Calculated properties

When an In atom (bonded to 5 O; to 6 O without the defect; 2.94 Å from the defect) at interstitial H (charge -1; as a hydroxyl; nearest metals Ga at 2.2 Å, Zn at 2.4 Å, Ga at 2.4 Å, In at 2.9 Å and Ga at 3.0 Å) in amorphous InGaZnO4 is calculated with LAK on r2SCAN geometries (remark: such values missed their lab check, which had only other elements; a learned potential made the glass; metals trap two of the electrons, and in HSE06 such forms are almost never as stable as charge +1; includes a lasting rearrangement of the glass), the ¹¹⁵In C_Q is -184 MHz.